1. ordered ScGa0.5Al0.5O3 (R3, No. 146), neutral interstitial lithium, 40-atom supercell, elemental reference states: DFT (PBEsol) energy of formation 1.7 eV
2. ordered In0.75Ga0.25N (P3m1, No. 156), neutral vacant indium site (site 1 of 3), 32-atom supercell, elemental reference states: SevenNet-l3i5 (machine-learned potential) energy of formation 6.1 eV